Task: estimate the r2SCAN result for Al3Sc (Pm-3m, #221) (L1₂, sheared along [001] on (110), normal and other shear stresses relaxed).
Answer: true shear stress (at 1.4% shear strain) 1.22 GPa, true shear stress (at 3.5% shear strain) 2.96 GPa, true shear stress (at 7% shear strain) 5.65 GPa, true shear stress (at 10.5% shear strain) 8.26 GPa, true shear stress (at 14% shear strain) 10.7 GPa and true shear stress (at 17.5% shear strain) 12.5 GPa